First-principles data

crystal  symmetry  functional  remark  ΔEf [eV/atom]
Cd2Sn2AsBiSb2  C2  DFT-HSE06  doubtful: it includes the strain energy of another functional's geometry  -0.08
TaLaMg₂O₆  C2/m, no. 12  r²SCAN+D3(BJ)  doubtful: it includes the strain energy of another functional's geometry  -3.12
Al₂In₂AsSb₃  P3m1, no. 156  DFT-r2SCAN  -  -0.28
NbAg3Au  Cm  PET-OMat-S (machine-learned potential)  -  0.17
AuAgSrGe₂  I-4m2, no. 119  DFT-HSE06  -  -0.42
RhMnTiGe  F-43m, no. 216  DFT-PBEsol  -  -0.61
Cu6TaVS8  P-4m2  DFT-HSE06  -  -0.73
Sn₂CdPbTe₄  P2/m, no. 10  DFT-PBEsol  -  -0.29
AlInMgS₄  I-4, no. 82  DFT-r2SCAN  -  -1.23
AlInMgSe₂S₂  C2, no. 5  DFT-PBEsol  -  -0.92
MoAl₂Ba₃O₉  P-3m1, no. 164  DFT-r2SCAN  -  -2.98
LiNaRb₃I₅  Imm2, no. 44  DFT-HSE06  -  -1.56
GaY₂Al₃N₆  P-6m2, no. 187  DFT (LDA)  doubtful: it includes the strain energy of another functional's geometry  -1.20
Fe₂MnGe₃  Cmmm, no. 65  DFT-r2SCAN  -  -0.04
Ga2TeS  P63mc  r²SCAN+D4  -  -0.54
MgVGe  P4/nmm  DFT-r2SCAN  -  -0.30